Calculated properties

compound  symmetry  case  method  result
Ti4Cu3Ni3  Cmmm  1/1 SL  HSEsol  D(E) averaged from about 0.4 eV below to about 0.4 eV above EF 0.362 states/eV per atom; spin polarization P close to the Fermi level 20.17 %; largest local magnetic moment (spin contribution) 0.877 μ_B
NbMoB4  P6/mmm  1/1 SL  rVV10  D(E) averaged from about 0.4 eV below to about 0.4 eV above EF 0.406 states/eV per atom
LiIr2Sn2  Pmmn  -  MN15-L  D(E) averaged from about 0.4 eV below to about 0.4 eV above EF 0.376 states/eV per atom
Hf2Sn2S7Te  Cm  -  r2SCAN+D3(BJ)  D(E) averaged from about 0.4 eV below to about 0.4 eV above EF 0.101 states/eV per atom